{"formula": "Ca4AgTiN2", "sg": "Amm2", "xc": "DFT (LDA)", "computed energy gap [eV]": 0.0}